Simulation summary

When the reaction Al(NH3)2* + 3 F* → Al vacancy + AlF3(NH3)2(g) at a top Al atom (originally bonded to 2 O and 2 F) on amorphous Al2O3 with 7.2 F per nm² (1.11 nm² cell) is calculated with RPBE//r²SCAN+rVV10 (remark: not checked against measurements; a state may be metastable; one patch of a glass that a learned potential made; the surface is metastable, as it has a lower form), the E_des(etch product) is 1.34 eV.

We ran ωB97M-V//r²SCAN+rVV10 on the reaction Al(N2H4)* + 3 F* → Al vacancy + AlF3(N2H4)(g) at a top Al atom (originally bonded to 5 F) on α-AlF3(01-12) at its fivefold-coordinated site (1.92 nm² cell) (remark: not checked against measurements) and found that its E_des(etch product) is 6.13 eV.

When the reaction In(NMe2)* + 2 F* → In vacancy + InF2(NMe2)(g) at a top In atom (originally bonded to 3 O and 3 F) on F-terminated bixbyite In2O3(111) (3.4 F nm⁻²) (1.78 nm² cell) is calculated with RPBE//r²SCAN+rVV10 (remark: not checked against measurements), the E_des(etch product) is 3.00 eV.

When the reaction HfCl4* → Hf vacancy + HfCl4(g) at a top Hf atom (originally bonded to 6 F) on HfF4(100) (1.52 nm² cell) is calculated with r²SCAN+rVV10 (remark: not checked against measurements; a state may be metastable), the E_des(etch product) is 2.38 eV.

We ran r²SCAN+rVV10 on the reaction Ni(hfac)2* → Ni(hfac)2(g) at the added Ni atom (originally bonded to 4 Cl) on NiCl2(10-14) slab with one more NiCl2 unit (1.44 nm² cell) (remark: not checked against measurements; a structure isn't fully relaxed; another spin state is close in energy; crowded by its periodic images) and found that its E_des(etch product) is 1.64 eV.

When the reaction Zn(py)* + 2 F* → Zn vacancy + ZnF2(py)(g) (py = pyridine) at a top Zn atom (originally bonded to 4 F and 1 O) on fluorinated ZnO(10-10) in the wurtzite structure, 11.9×10¹⁴ F/cm² (1.34 nm² cell) is calculated with HSE06-D3(BJ)//r²SCAN+rVV10 (remark: not checked against measurements; a state may be metastable; the surface is metastable, as it has a lower form), the E_des(etch product) is 2.59 eV.

We ran RPBE//r²SCAN+rVV10 on the reaction ZrBr* + 3 F* → Zr vacancy + ZrF3Br(g) at a top Zr atom (originally bonded to 6 F) on β-ZrF4 (100) surface (1.54 nm² cell) (remark: not checked against measurements) and found that its E_des(etch product) is 0.46 eV.

We ran HSE06-D3(BJ)//r²SCAN+rVV10 on the reaction Hf(CH3)2* + 2 Cl* → Hf vacancy + HfCl2(CH3)2(g) at a top Hf atom (originally bonded to 4 O and 3 Cl) on chlorinated monoclinic HfO2(-111), with 9.2 Cl per nm² (1.31 nm² cell) (remark: not checked against measurements; includes the strain of a crowded layer; may include a rearrangement of the surface) and found that its E_des(etch product) is 1.91 eV.

We ran ωB97M-V//r²SCAN+rVV10 on the reaction HfBr3* + F* → HfFBr3(g) at the added Hf atom (originally bonded to 6 F) on HfF4(100) slab with one more HfF4 unit (1.52 nm² cell) (remark: not checked against measurements) and found that its E_des(etch product) is 1.93 eV.

When the reaction Y(NMe2)2* + F* → Y vacancy + YF(NMe2)2(g) at a top Y atom (originally bonded to 8 F) on (010) facet of YF3 (1.66 nm² cell) is calculated with r²SCAN+rVV10 (remark: not checked against measurements; a state may be metastable), the E_des(etch product) is 6.46 eV.